{"compound": "pair of bare W(110) and, as its reference, amorphous InGaZnO₄ with 6.9 OH/nm²", "system": "initial uptake of tetrakis(dimethylamido)hafnium after the inhibitor (dimethylamino)trimethylsilane (100 Pa; a layer with a one-molecule gap in each cell wherever it stays), precursor partial pressure 10 Pa", "method": "transition-state theory on r2SCAN+rVV10 (no better than guessing on published processes)", "remark": "this method missed its lab check on sticking probabilities; first steps on ideal surfaces, not a film's selectivity; one patch of a glass that a learned potential made; the slab has a lower form; this approach missed its lab check on selectivity; uptake on InGaZnO4 may be too low; uptake on W(110) may be too high", "log10 uptake rate on W(110) minus log10 uptake rate on InGaZnO₄ at 150 °C": 13.4, "log10 uptake rate on W(110) minus log10 uptake rate on InGaZnO₄ at 250 °C": 12.9, "log10 uptake rate on W(110) minus log10 uptake rate on InGaZnO₄ at 350 °C": 12.5}